DFT results

crystal & case & functional & Mo–Cl distance (bond broken in the reaction) [Å] & Mayer bond order of the reaction's scissile Mo–Cl bond & Al–N distance (bond broken in the reaction) [Å] & Mayer bond order of the reaction's scissile Al–N bond & distance between the Mo and N atoms that become bonded in the reaction [Å] & bond order (Mayer) of the Mo–N bond formed on going from reactants to products \\
\hline
the product complex of the gas-phase ligand exchange MoOCl3 + Al(N(CH3)2)3 → MoO(N(CH3)2)Cl2 + Al(N(CH3)2)2Cl & doublet & ωB97X-D3(BJ) & 4.71 & 0.00 & 1.93 & 0.61 & 2.15 & 0.61 \\